Simulation summary

Formula; Space group; System; Functional; Remark; Result; experiment
InₓGa₁₋ₓAs (x = 0.4375)–In₀.₀₆₂₅Al₀.₆₂₅Ga₀.₃₁₂₅As₀.₈₁₂₅Sb₀.₁₈₇₅ heterointerface on In₀.₂₅Al₀.₇₅As(001); -; -; HSE06 + spin-orbit coupling; -; "electron barrier from the first layer into the second 0.798 eV; hole barrier from the first layer into the second 0.146 eV; computed first layer's gap 0.743 eV; computed second layer's gap 1.69 eV"; -
Ti in contact with InP(110); -; -; r²SCAN with HSE06 band edges; "this method failed a lab check: a barrier's change between two contacts on one III–V crystal; this method failed a lab check: a barrier's change between two nitrides or other such compounds on Si or Ge"; "electron barrier 0.278 eV; hole barrier 1.06 eV"; Ti on InP: Schottky barrier for electrons = 0.51 eV ((100) face, 300 K, n-type, chemically etched surface, Au/Ti contact, I-V), Schottky barrier for holes = 0.74 eV (p-type)
GaIr₆Ta; Fm3̄m; (111) surface plane; DFT (r2SCAN); -; surface energy 2.40 J/m2; -
tetragonal TeO₂(101) with a cubic Pt(111) overlayer; -; -; r²SCAN+rVV10; -; "shortest distance across 2.09 Å; interface dipole 0.931 eV"; -
hexagonal PrBr₃(112̄0) with a monoclinic ZrO₂(110) overlayer; -; -; r²SCAN+rVV10; -; "work of separation 0.277 J/m²; shortest distance across 3.01 Å; interface dipole 0.243 eV"; -
cubic Cs₂SnCl₆(111) with a tetragonal ZrO₂(101) overlayer; -; -; r²SCAN+rVV10; -; "work of separation 0.387 J/m²; shortest distance across 2.97 Å; interface dipole 0.889 eV"; -
Fm-3m KCl(110) on P63mc InN(11-20); -; -; r²SCAN+rVV10; -; "work of separation 0.591 J/m²; shortest distance across 2.69 Å; interface dipole -1.43 eV"; -
β-Ga₂O₃–β-(AlₓGa₁₋ₓ)₂O₃ (x = 0.375) heterointerface on β-Ga₂O₃(001); -; -; a dielectric-dependent hybrid + spin-orbit coupling; this method failed a lab check: barrier for holes; hole barrier from the first layer into the second 0.0398 eV; -